1. Co substituting for Si at the (101) twin boundary in C54 TiSi2, one solute atom per 0.80 nm², with a the shortest axis and c the longest: r²SCAN (remark: not checked against measurements; the host has moments that may be an artifact) change in ideal work of separation per segregant atom, Rice-Wang thermodynamic model, segregant remaining at its as-fractured site (negative if embrittling) -0.45 eV, ΔW<sub>sep</sub> per unit area, no solute redistribution after cleavage -0.09 J/m², surface segregation energy from a substitutional site in bulk TiSi<sub>2</sub>, solute left at its as-cleaved site (negative if bound) -1.48 eV
2. niobium at the coincidence-lattice interface of copper (111) with the nitrogen-terminated (111) face of TiN, 1 solute per 0.66 nm², 4:3 surface unit cell match, twist angle 30°, TiN strain -2.4% and -2.4%: PBEsol (remark: the same calculation in r2SCAN missed its lab check; an idealized interface, with no sites tried inside the TiN; may depend strongly on the coverage; the two sides sheared, so it depends on the coverage) Rice-Wang strengthening energy per solute atom (positive = strengthening, negative = embrittling), solute remaining on the TiN surface -1.53 eV
3. Mn at the Ir(111)/bcc Ta(110) coincidence interface, Γ = 1/0.77 atoms/nm², 6:5 interface supercell, twisted by 19.5°, Ta lattice strained 0.8% and -1.3%: PBEsol (remark: the same calculation in r2SCAN missed its lab check; an idealized interface, with no sites tried inside the Ta; the conductor would break within itself first) solute-induced change in the work of separation per solute atom in the Rice-Wang model, solute on the Ta side after fracture (negative = embrittling) 1.42 eV
4. nickel at the Σ9 (114)[1-10] symmetric tilt grain boundary in fcc rhodium, solute coverage of one atom per 1.23 nm²: r²SCAN (remark: only its sign was checked against measurements; the host has moments that may be an artifact; the fracture surfaces are metastable) ΔW<sub>sep</sub> per solute atom (Rice-Wang), solute at the most stable site of either fracture surface, negative for embrittlement -0.13 eV, Δ(2γ_int), solute at its most stable site on either fracture surface -0.02 J/m²